When a neutral P vacancy (site 3 of 8) in Al4GaIn3P8 (space group P3m1) (cell size N_atoms = 48) is calculated with r2SCAN (remark: doubtful), the total spin magnetic moment of the cell is 1 μB. We ran mBEEF on Ge substituting for W in wolframite-type MgWO4 (space group P2/c) (1 in 8) and found that its total spin magnetic moment of the cell is 2 μB and its max. atomic spin moment m_s is 0.728 μB. When a neutral Se-on-Sn antisite (next to 4 S and 2 Se) in VSn3S6Se2 (space group Cm) (24-atom cell) is calculated with LDA, the total spin magnetic moment of the cell is 1.975 μB and the max. atomic spin moment m_s is 1.546 μB. When a neutral Cl vacancy in AmOCl (space group P4/nmm) (24-atom cell) is calculated with LDA+U, the total spin magnetic moment of the cell is 49 μB and the max. atomic spin moment m_s is 5.455 μB. When a neutral Pd vacancy (site 3 of 5) in CrPd14Te (space group P4/mmm) (cell size N_atoms = 32) is calculated with HSE06 (remark: doubtful), the total spin magnetic moment of the cell is 3.823 μB. When a neutral K vacancy in BaK2MnO8V2 (space group P-3m1) (cell size N_atoms = 28) is calculated with r2SCAN+rVV10, the total spin magnetic moment of the cell is 9 μB and the max. atomic spin moment m_s is 4.303 μB. We ran r2SCAN+rVV10 on La3NiInSbS6 (space group P1) (middle pair) (remark: not the ground state) and found that its total spin magnetic moment of the cell is 4 μB and its max. atomic spin moment m_s is 1.353 μB. When Sc incorporated on the vanadium sublattice (6-fold site) in HfNbO8V2 (space group Cm) (1 of 6 replaced) is calculated with HSE03, the total spin magnetic moment of the cell is 7 μB and the max. atomic spin moment m_s is 1.403 μB. We ran LDA on Hf incorporated on the Y sublattice in MoO12Y6 (space group R-3) (1 of 12 replaced) and found that its total spin magnetic moment of the cell is 0.999 μB. When neutral Zn on the Y site (site 3 of 3) in GeN8Y6Zn (space group P-42m) (cell size N_atoms = 32) is calculated with r2SCAN+D3(BJ)-ATM, the total spin magnetic moment of the cell is 1 μB and the max. atomic spin moment m_s is 0.190 μB. When Sb incorporated on the Te sublattice in CdHg2SeTe2 (space group I-4m2) (1 of 10 replaced) is calculated with r2SCAN (remark: doubtful), the total spin magnetic moment of the cell is 0.243 μB and the max. atomic spin moment m_s is 0.036 μB. When a neutral H interstitial defect in AlCaF6In (space group P312) (cell size N_atoms = 27) is calculated with r2SCAN, the total spin magnetic moment of the cell is 1 μB and the max. atomic spin moment m_s is 0.209 μB. We ran rSCAN on Hf incorporated on the Cd sublattice in As2Cd (space group I4122) (1 of 8 replaced) (remark: doubtful) and found that its total spin magnetic moment of the cell is 0.149 μB and its max. atomic spin moment m_s is 0.070 μB. When a neutral As self-interstitial in ordered In0.75Ga0.25As (space group P-4m2) (cell size N_atoms = 32) is calculated with LDA (remark: doubtful: the moment doesn't fit the electron count, so bands are partly filled on this k-mesh), the total spin magnetic moment of the cell is 0.703 μB and the max. atomic spin moment m_s is 0.202 μB. When Zn substituting for Cu (site 2 of 2) in Cu4NiSi2S7 (space group P1) (1 in 8) is calculated with HSE06, the total spin magnetic moment of the cell is 3 μB and the max. atomic spin moment m_s is 1.459 μB. When Se incorporated on the Al sublattice in 2H delafossite AlCuO2 (1 of 8 replaced) is calculated with r2SCAN, the total spin magnetic moment of the cell is 1 μB and the max. atomic spin moment m_s is 0.352 μB. We ran r2SCAN+rVV10 on Fe substituting for Al in YAlO3 (space group Pnma) (1 in 8) and found that its total spin magnetic moment of the cell is 5 μB and its max. atomic spin moment m_s is 4.027 μB. When a neutral Ti self-interstitial in O7Si2TiY (space group C2) (cell size N_atoms = 33) is calculated with TASK, the total spin magnetic moment of the cell is 5 μB and the max. atomic spin moment m_s is 1.376 μB. When Sn incorporated on the Sb sublattice in Cd2O6SbY (space group R3) (1 of 4 replaced) is calculated with r2SCAN+D3(BJ)-ATM, the total spin magnetic moment of the cell is 0.989 μB and the max. atomic spin moment m_s is 0.121 μB. We ran r2SCAN on a neutral Li interstitial defect in F6GaInMn (space group P312) (cell size N_atoms = 27) and found that its total spin magnetic moment of the cell is 14 μB and its max. atomic spin moment m_s is 4.393 μB. We ran LDA on As incorporated on the Se sublattice (next to 3 Cd and 1 Zn) in Cd2Se3Zn (space group P31m) (1 of 18 replaced) (remark: doubtful) and found that its total spin magnetic moment of the cell is 0.488 μB and its max. atomic spin moment m_s is 0.216 μB. We ran mBEEF on Re incorporated on the Sn sublattice in Cu2S4SnZn (space group I-42m) (1 of 5 replaced) and found that its total spin magnetic moment of the cell is 0.999 μB and its max. atomic spin moment m_s is 0.583 μB. We ran PBEsol on Si incorporated on the O sublattice in CaC2-type BaO2 (1 of 16 replaced) and found that its total spin magnetic moment of the cell is 2 μB and its max. atomic spin moment m_s is 0.182 μB. We ran HLE17 on Pd incorporated on the Mg sublattice in MgO2 (space group Pa-3) (1 of 16 replaced) and found that its total spin magnetic moment of the cell is 1.99 μB and its max. atomic spin moment m_s is 1.238 μB. We ran LDA (VWN) on Zn substituting for Si in C40 CrSi2 (space group P6222) (1 in 18) and found that its total spin magnetic moment of the cell is 0.000 μB and its max. atomic spin moment m_s is 0.000 μB. We ran r2SCAN on Cr incorporated on the vanadium sublattice in Ca3N3V (space group Cmcm) (1 of 4 replaced) and found that its total spin magnetic moment of the cell is 1 μB and its max. atomic spin moment m_s is 0.767 μB. We ran HSE03 on Ge incorporated on the As sublattice in AsBr2Ca3Cl (space group P4/mmm) (1 of 4 replaced) and found that its total spin magnetic moment of the cell is 1 μB and its max. atomic spin moment m_s is 0.427 μB. When a neutral In vacancy (site 1 of 2) in In2GaAl3N6 (space group R3) (48-atom cell) is calculated with LDA, the total spin magnetic moment of the cell is 3 μB and the max. atomic spin moment m_s is 0.399 μB. We ran PBEsol on N incorporated on the O sublattice in AlClH4Na2O4 (space group P4/nmm) (1 of 16 replaced) and found that its total spin magnetic moment of the cell is 1 μB and its max. atomic spin moment m_s is 0.285 μB. We ran MS-B86bl on Te incorporated on the Cl sublattice (site 2 of 2) in ordered AgCl0.75Br0.25 (space group I-42m) (1 of 12 replaced) (remark: doubtful) and found that its total spin magnetic moment of the cell is 0.333 μB and its max. atomic spin moment m_s is 0.086 μB. When P incorporated on the O sublattice (site 2 of 2) in MgO6Ta2 (space group P42/mnm) (1 of 24 replaced) is calculated with AK13, the total spin magnetic moment of the cell is 0.998 μB and the max. atomic spin moment m_s is 0.428 μB. We ran LDA on O incorporated on the N sublattice (site 3 of 8) in Al4InN8Sc3 (space group Pm) (4.17% O doping) (remark: doubtful) and found that its total spin magnetic moment of the cell is 0.317 μB and its max. atomic spin moment m_s is 0.158 μB.